{"compound": "Ti2In", "space_group": "I4/mmm", "system": "Zr substituting for Ti, 1 in 18", "method": "r²SCAN", "substitution energy E_sub [eV]": 0.14}
{"compound": "In5Sn2Bi5", "space_group": "C2/m", "system": "Mg substituting for Bi (12-fold site), 1 in 15", "method": "WC", "remark": "doubtful: it includes the strain energy of another functional's geometry", "substitution energy E_sub [eV]": -0.16}
{"compound": "lead zirconate titanate 50/50 (Pb2ZrTiO6)", "space_group": "R3m, rhombohedral", "system": "Sb atom occupying a Pb lattice site (Sb_Pb) (site 2 of 2), 1-in-8 replacement", "method": "WC", "remark": "doubtful: it includes the strain energy of another functional's geometry", "substitution energy E_sub [eV]": 2.15}
{"compound": "MgNi2IrO6", "space_group": "R3", "system": "Sn substituting for Ni (site 1 of 2), 1 in 8", "method": "GGA-PBEsol", "substitution energy E_sub [eV]": -1.70}
{"compound": "copper sesquioxide (Cu2O3)", "space_group": "Fdd2, orthorhombic", "system": "Pd atom occupying a Cu lattice site (Pd_Cu), 1-in-12 replacement", "method": "vdW-DF2", "remark": "doubtful: it includes the strain energy of another functional's geometry", "substitution energy E_sub [eV]": 0.29}
{"compound": "Pt2Ge (platinum germanide)", "space_group": "P31m, trigonal", "system": "Ni atom occupying a Pt lattice site (Ni_Pt) (11-fold site), 1-in-18 replacement", "method": "BLYP", "remark": "doubtful: it includes the strain energy of another functional's geometry", "substitution energy E_sub [eV]": 0.15}
{"compound": "Zr6PdIn intermetallic", "space_group": "Pm-3, cubic", "system": "Zn atom occupying an In lattice site (Zn_In), 1-in-4 replacement", "method": "r²SCAN+SOC", "substitution energy E_sub [eV]": 0.67}
{"compound": "TiRuFeAl intermetallic", "space_group": "F-43m, cubic", "system": "Os atom occupying a Ru lattice site (Os_Ru), 1-in-8 replacement", "method": "SevenNet-0 (machine-learned potential)", "substitution energy E_sub [eV]": 0.36}
{"compound": "Zn2SnSiP4", "space_group": "I-4, tetragonal", "system": "Se atom occupying a P lattice site (Se_P), 1-in-16 replacement", "method": "PET-MAD-S 1.6 (machine-learned potential)", "substitution energy E_sub [eV]": 0.02}
{"compound": "Zn4SSe3", "space_group": "P-43m", "system": "Cl substituting for S, 1 in 4", "method": "GAM", "substitution energy E_sub [eV]": 0.71}
{"compound": "thallous bromide (TlBr)", "space_group": "P63/mmc, hexagonal", "system": "Hg atom occupying a Tl lattice site (Hg_Tl), 1-in-18 replacement", "method": "r²SCAN", "substitution energy E_sub [eV]": 1.86}
{"compound": "vysotskite (palladium monosulfide)", "space_group": "P42/m, tetragonal", "system": "Cd atom occupying a Pd lattice site (Cd_Pd) (site 2 of 3), 1-in-16 replacement", "method": "optB88-vdW", "remark": "doubtful: it includes the strain energy of another functional's geometry", "substitution energy E_sub [eV]": -0.08}
{"compound": "Ca6As3O2", "space_group": "Fmmm, orthorhombic", "system": "P atom occupying an As lattice site (P_As) (8-fold site), 1-in-9 replacement", "method": "r²SCAN", "substitution energy E_sub [eV]": 0.06}
{"compound": "cuprite dicopper oxide", "system": "Ru atom occupying a Cu lattice site (Ru_Cu), 1-in-16 replacement", "method": "r²SCAN+rVV10", "remark": "doubtful: it includes the strain energy of another functional's geometry", "substitution energy E_sub [eV]": 1.93}
{"compound": "L12 Fe3Ga", "system": "Pb atom occupying a Ga lattice site (Pb_Ga), 1-in-8 replacement", "method": "r²SCAN", "substitution energy E_sub [eV]": 2.27}
{"compound": "L1₂-ordered Pt3Ag", "system": "Zn atom occupying a Pt lattice site (Zn_Pt), 1-in-24 replacement", "method": "r²SCAN-L", "remark": "doubtful: it includes the strain energy of another functional's geometry", "substitution energy E_sub [eV]": -0.77}